First-principles data

PW91 gives a two-dimensional crystal of W2Se3S (remark: doubtful) an electron affinity χ of 3.57 eV.